LAK on r2SCAN geometries gives a Zn atom (bonded to 3 O and 1 H; to 4 O without the defect; 1.77 Å from the defect) at interstitial H (charge -1; as H on metal; nearest metals Ga at 1.7 Å, Zn at 1.8 Å, Ga at 2.7 Å, Ga at 3.1 Å and In at 3.2 Å) in amorphous In-Ga-Zn oxide (In:Ga:Zn = 2:3:1) (remark: such values missed their lab check; a learned potential made the glass; usually not the lowest form at this charge) a ⁶⁷Zn NMR quadrupolar coupling parameter C_Q of 16.5 MHz. ωB97X-D3(BJ) gives gaseous YCp2Br⁻ (doublet, anion of: bromobis(cyclopentadienyl)yttrium) a zero-point energy correction of 4.565 eV. r2SCAN+rVV10 gives the band of the symmetric C-H stretch of CH3 bonded to C (6 modes per cell) at the reacting site after the step O-H* + Hf(OiPr)4 → O-Hf(OiPr)3* + iPrOH on hydroxylated α-cristobalite SiO2(101) (single silanols, 4.9 OH/nm²) (1.6 nm² cell) (remark: not checked against measurements; the product may have lower forms) an IR intensity per cell from the dynamic dipole normal to the surface of 26 km/mol. LAK on r2SCAN geometries predicts that an H atom (neighbours Zn at 1.62 Å (which has 3 O), Zn at 1.68 Å (3 O); nearest O at 2.57 and 2.81 Å) at an O vacancy holding one H (charge +1; as H on metal; the missing O was bonded to 1 Ga and 2 Zn; nearest metals Zn at 1.7 Å, Zn at 1.8 Å, Ga at 2.9 Å, Zn at 3.0 Å and Zn at 3.5 Å) in amorphous Ga-Zn oxide (Ga:Zn = 1:5) (remark: such values missed their lab check, which had only other elements; a learned potential made the glass) has a ²H quadrupolar coupling constant (C_Q) of 0.094 MHz and a quadrupolar asymmetry parameter ηQ of 0.10. RPBE//rev-vdW-DF2 predicts that Ni(TMEDA)Cl2* + AlH(CH3)2* → Ni(TMEDA)Cl* + AlH(CH3)2Cl* on Al-terminated NiAl(100) (tmeda: tetramethylethylenediamine) (remark: the barrier may be far too high, as the path may not begin at the reactant's lowest pose; only an estimate, as no saddle converged) has a reaction barrier referenced to the separately adsorbed reactants of 0.47 eV. r2SCAN+rVV10 gives a surface O atom (bonded to Si, and to Ti of the adsorbate; accepting an H bond from N; 0.1 Å above the adsorbate-free surface's top heavy atom) beside reacted Ti(NMe2)4 (turned into C8H25N4Ti (with H from the slab, on O)) on β-Si3N4 (0001) facet functionalized with OH at 6.0/nm² and NH at 6.0/nm² (coverage 0.67 per nm²) (remark: the surface is metastable, as it has a lower form; other products may be lower) an O–Si bond length of 1.60 angstrom, an O–Ti(ads) bond length of 2.10 angstrom and a H···A hydrogen-bond length (accepted from N) of 1.84 angstrom. harmonic transition-state theory on RPBE//rev-vdW-DF2 predicts that SiHCl3(a) → SiHCl2(a) + Cl(a) on Si-terminated Mo3Si(110) predosed to a coverage of 14.8 F atoms/nm² (1.35 nm² cell) (remark: the surface itself rearranges; the layer rearranges into a lower form than its reference; the layer has a lower arrangement that the search missed; the barrier may be too high, as the path starts above the reactants' lowest state; counts from the reactant's rearranged layer; the top may be too high, as its layer is in a higher form than the reactant's; may include a further rebuilding of the surface; a lower path may have been missed; the reactant is unbound in this method, so this means little) has a decadic logarithm of the forward rate coefficient in s⁻¹ at 200 °C of -41.7, a decadic logarithm of the forward rate coefficient in s⁻¹ at 300 °C of -32.5 and a decadic logarithm of the forward rate coefficient in s⁻¹ at 400 °C of -26.0. r²SCAN predicts that Li on Ga's site in wurtzite GaN [P63mc] (neutral, 2 unpaired electrons) (remark: sensitive to a small gap between the defect's levels) has a radial force constant of the shortest Li–N pair of 1.7 eV/Å², a radial Li–N force constant kr (2nd closest neighbouring N atom) of 1.1 eV/Å² and a radial force constant per pair for the 3rd to 4th shortest Li–N distances of 0.5 eV/Å².